DFT results

| Formula | Space group | System | Method | Result |
|---|---|---|---|---|
| trigonal CuSi2P3 | No. 156 | (11-20) slab, 5.6 Å thin film | PET-OMat-S (machine-learned potential) | surface formation energy 0.47 J m⁻² |
| 2H delafossite copper gallium oxide | - | (10-10) slab, 7.6 Å thin film | PET-MAD-S 1.6 (machine-learned potential) | surface formation energy 0.88 J m⁻² |
| Ru4CoNiAl6 | Cmmm | (010) surface, 12.4 Å film | DFT (r2SCAN) | magnetic moment per atom 0.06 μB/atom |
| monoclinic Cu4Ni | No. 12 | (1 0 0) slab, 10.7 Å thin film | DFT (r2SCAN) | mean density of states in a window of roughly ±0.2 eV centred on EF 0.456 states/eV per atom |
| rhombohedral Zn4CdS4Se | No. 160 | (11-20) slab, 5.9 Å thin film | DFT (PBE) | ionisation energy 6.01 eV |
| trigonal In2AlGa3N6 | No. 157 | (10-10) slab, 14.8 Å thin film | HSE06@PBE | computed direct band gap 2.397 eV |
| tetragonal Ni2Fe | No. 139 | Co_Fe defect, x_Co = 11.1% | DFT (PBEsol) | mean density of states in a window of roughly ±0.4 eV centred on EF 1.006 states/eV per atom; DOS spin polarization near EF -45.00 %; cell spin magnetic moment 33.23 μB; highest spin magnetic moment among all atomic sites 2.601 μB |
| orthorhombic KC | No. 71 | (1 0 0) slab, 9.3 Å thin film | PBE+D3 | ionisation energy 3.77 eV |